DFT results

## Hf2MnCo3 [#166]
BEEF-vdW results
magnetization M: 0.49 Bohr magnetons per atom

## Au2Ag3(001) surface [#71], d_slab = 7.2 Å
r2SCAN results
calculated Eg: 0.00 eV

## strontium hexafluorotitanate (SrTiF6), (110) film, ~9 Å thick, indexed on the ordered crystal's axes
HISS results
EA: 4.20 eV

## vesignieite (BaH2Cu3V2O10) [#12], P on the O site (site 1 of 4), 1 out of 20
r2SCAN+D3(BJ) results
remark: not the ground state
substitutional energy: 4.39 eV

## InGaSb2 [Pmn21]
HSE06 results
calculated Eg: 0.39 eV
expt.: Ga0.5In0.5Sb (alloy, F-43m): band gap = 0.34 eV

## W2MoS5Te [#156], P on the S site (site 2 of 5), 1 out of 20
BEEF-vdW results
substitutional energy: 1.53 eV

## cerium antimonide (CeSb) [#225], Pb on the Sb site, 1 out of 16
PBEsol results
DOS within ~0.4 eV of EF: 4.501 states/eV per atom
spin polarization near EF: 64.37 %
maximum atom-resolved spin moment: 0.710 μB

## BaSn2Ge2 [I4/mmm], neutral Ba vacancy, 25-atom cell, from the pure elements
r2SCAN+SOC results
remark: doubtful: it includes the strain energy of another functional's geometry
formation enthalpy: 2.85 eV

## Ba2F2BrI [#99], S on the Br site, 1 out of 4
N12 results
total spin magnetic moment of the cell: 1.001 μB

## ScRhZn4 [#216], neutral Zn antisite on the Rh site, relative to the pure elements, supercell of 24 atoms
r2SCAN results
formation enthalpy: 3.01 eV

## Hf2SiAsTe2, neutral Hf antisite on the Te site in a sheet, 54 atoms per supercell
r2SCAN results
DOS within ~0.4 eV of EF: 0.271 states/eV per atom

## AuCu5Sn6(11-20) surface [#148], d_slab = 10.8 Å
PBEsol results
γ_surf: 0.90 J/m2